Calculated properties

At the r²SCAN level, Rh2Ir2Si3Sb (space group P21/c) shows a formation energy of -0.72 eV per atom.